Simulation summary

| Formula | Space group | System | Method | Result |
|---|---|---|---|---|
| monoclinic Be2MgS3 | Cc, No. 9 | - | PET-OMAD-S (machine-learned potential) | shear modulus (Hill average) 39.36 GPa; Young's modulus (Hill average) 101.0 GPa; Poisson's ratio (Hill average) 0.283; longitudinal speed of sound in a polycrystal 7.510 km/s; transverse speed of sound in a polycrystal 4.128 km/s; elastic Debye temperature 537.1 K |
| 2H-Te2V | P6_3/mmc, No. 194 | - | rVV10 | lowest optical phonon at the zone centre (negative if imaginary) 21.21 cm⁻¹ |
| trigonal NaSe2Y | P-3m1, No. 164 | keeping the NaInSe2 lattice | mBEEF | calculated band gap 2.32 eV |
| ZrPt2S3Se3 | P3m1 | - | rVV10 | bulk modulus 45 GPa |